Crystal & System & Functional & Remark & Mean bond distance of the stretching bonds [Å] \\
\hline
hydroxylated h-La2O3(0001) (10.0 OH nm⁻²) & band of the O-H stretch of OH bonded to Hf and La (one mode per cell) at the reacting site after the step O-HfCl3* + H2O → O-HfCl2(OH)* + HCl (earlier: HfCl4 binds at O-H and loses Cl as HCl), 1.2 nm² cell & DFT (PBEsol) & one of several forms of this termination; the product may have lower forms & 0.972 \\
otherwise hydrogen-saturated 2×1 silicon (001) surface & band of the Ge-Si stretch of SiH3 bonded to Ge (one mode per cell) at the reacting site after the step SiH3Cl(g) → SiH3* + Cl* (at the two atoms of one dimer (bare Ge and bare Ge)), 2.4 nm² cell & rev-vdW-DF2 & the product may have lower forms & 2.395 \\